| crystal | system | theory | remark | result |
|---|---|---|---|---|
| amorphous GaZnO_x (Ga/Zn = 2/1) | O atom (bonded to 1 Ga and 2 Zn; 3.15 Å from the defect) at interstitial H (charge -1; as H on metal; nearest metals Zn at 1.6 Å, Zn at 1.7 Å, Zn at 2.4 Å, Zn at 2.8 Å and Ga at 3.5 Å) | HSE06 on r2SCAN geometries | such values missed their lab check; a learned potential made the glass; usually not the lowest form at this charge; includes a lasting rearrangement of the glass | quadrupole coupling C_Q of ¹⁷O 5.84 MHz |
| substitutional Al at the Ni site of the Σ5 (310)[001] symmetric tilt grain boundary in CsCl-type NiAl | one antisite atom per 0.78 nm² | PBEsol | not checked against measurements | segregation energy from a substitutional site in bulk NiAl (negative if bound) (most stable site) -1.00 eV |
| clean W(110) surface | Hf atom (bonded to 3 N and 5 C) of intact adsorbed HfCp(NMe2)3, coverage 0.88 per nm² | PBEsol ΔSCF on r2SCAN+rVV10 geometries | not checked against measurements; less sure for a transition metal in a compound | core-level Hf 4f7/2 binding-energy shift (relative to Hf bonded to 3 N and 5 C in gaseous HfCp(NMe2)3, after adding the adsorbate-free surface's work function) 0.23 eV |
| single S atom on free-standing nanoporous graphene (one hexagon of six C atoms removed, 6 pore-edge atoms substituted by O) | - | rev-vdW-DF2 on r2SCAN+rVV10 geometries | barely checked against measurements | binding energy (at its deepest site, against the free atom, positive if bound) 1.96 eV |
| amorphous SiO2 with 4.1 OH per nm² | tricarbonyl(trimethylenemethane)ruthenium adsorbed on a full inhibitor layer of 1,2,4-triazole (bound by triazole + OH* → C2H2N3* + H2O; 3.4 per nm²), 1.45 nm² cell | rev-vdW-DF2//r2SCAN+rVV10 | not checked against measurements; one patch of a glass that a learned potential made; the slab has a lower form | molecular adsorption energy (negative if bound) -0.51 eV |
| V_O near the a-SiO<sub>2</sub>/a-InGaZnO<sub>4</sub> interface | 1.6 Å into the amorphous SiO2 from interface 1 | TASK | one site in one model; the same calculation in HSE06 missed its lab check | transition level above valence band of amorphous InGaZnO4 (+2/0) 2.11 eV |
| Zn5/Ru(0001) | unreacted with the surface | RPBE | the same calculation in r2SCAN+rVV10 missed its lab check; a larger cell may hold a lower, longer shape | energy of the heaped or upright form less the flat-lying form 0.48 eV |
| amorphous In-Ga-Zn oxide (In:Ga:Zn = 2:1:2) | O atom (bonded to 1 In, 1 Ga and 2 Zn; 2.76 Å from the defect) at an O vacancy (charge +2; the missing O was bonded to 2 In and 2 Zn; nearest metals Zn at 1.8 Å, In at 2.3 Å, Zn at 2.9 Å, In at 2.9 Å and Zn at 3.2 Å) | LAK on r2SCAN geometries | such values missed their lab check; a learned potential made the glass | quadrupole coupling C_Q of ¹⁷O -2.37 MHz |
| elementary step cyclo[CH(SiCl)CHCHCHCH]* → cyclo[CH(Si)CHCHCHCH]* + Cl* over Si-terminated MoSi<sub>2</sub>(112) (tetragonal phase) | - | r2SCAN+rVV10//rev-vdW-DF2 | not checked against measurements; the surface itself rearranges | reaction energy (each species adsorbed separately) -0.18 eV |
| gas-phase reaction SiCl3OC(CH3)(CHC(CH3)(O)) → CH3C(O)CHCCH2 + SiCl3OH | - | CCSD(T)//PBE0-D3(BJ) | the same calculation in ωB97M-V missed its lab check on main-group barriers | activation enthalpy at 298 K (one step) 307.8 kJ/mol |
| CCHCHCCHC* dissociation to CHCCHCHC* + C* on C49-TiSi<sub>2</sub>(021) (Si termination, a < c < b setting) | - | harmonic transition-state theory on rev-vdW-DF2 | this method missed its lab check on barriers | log10 of the forward rate constant in s⁻¹ (200 °C) -2.9; log10 of the forward rate constant in s⁻¹ (300 °C) -0.1; log10 of the forward rate constant in s⁻¹ (400 °C) 1.9; log10 of the backward rate constant in s⁻¹ (300 °C, per site at unit coverages) -2.0 |
| SiO2 on Si0.75Ge0.25(110) strained to Si | Si dangling bond (backed by three Si, a centre of the Pb family) with added H near the interface, 1.0 Å into the Si0.75Ge0.25 from interface 1 | HISS | one site in one model; a lower structure may be missing; the same calculation in HSE06 missed its lab check | binding energy (positive if bound) relative to a free H atom (charge 0 before and after) 3.49 eV; binding energy (positive if bound) relative to a free H atom (Fermi level at the VBM of Si0.75Ge0.25) 3.49 eV; binding energy (positive if bound) relative to a free H atom (Fermi level at mid-gap of Si0.75Ge0.25) 3.49 eV; binding energy (positive if bound) relative to a free H atom (Fermi level at the CBM of Si0.75Ge0.25) 3.30 eV |
| beta-silicon nitride | nearest-neighbor B<sub>Si</sub>–H<sub>i</sub> pair, net spin 0 μB at charge 0 and 1 μB at charge -1, in a metastable form at charge 0 | HSE06 | a lower electronic state was found; one charge is never the lowest (negative U); such energies were too low in their lab check | vertical photoionization energy (electron release from charge -1) 5.69 eV; vertical emission energy if radiative (hole capture at charge -1) 0.08 eV |
| missing oxygen atom in amorphous In-Ga-Zn oxide with In, Ga and Zn in the atomic ratio 1:3:6 | 154-atom sample no. 2, Fermi level at the conduction band minimum, against ½O2 | HSE06 | a learned potential made the glass; not checked against measurements; corrected for the glass's own relaxation | formation energy at the most stable site (charge +2) 2.27 eV |
| H_O substitution in the TiN(001)/amorphous HfO<sub>2</sub>/TiN(001) sandwich containing 5.2 extra O per nm² | 9.5 Å from the electrode's outer plane at interface 1, in the amorphous HfO2, at a site bonded to 4 Hf, 8.6×10¹³ per cm² | HSE06 | one site in one model | charge state at the electrode's Fermi level 1 e; number of Bader electrons that the electrode gains from the defect 0.40; length of the H atom's shortest bond, to Hf 2.11 Å; Bader charge of the H atom -0.65 e |
| third transition state in the aqueous cleavage of the Si-N bond of Si(OH)3-NH2 (a cluster model of silicon nitride) by acid hydrolysis with H3O⁺ | 3 further explicit waters, etchant at 1 mol/L, associative path; at this point: Si-N breaks | B3LYP-D4/C-PCM | - | Si-N distance (bond to the leaving group) 2.513 Å; magnitude of the imaginary frequency 121 cm-1 |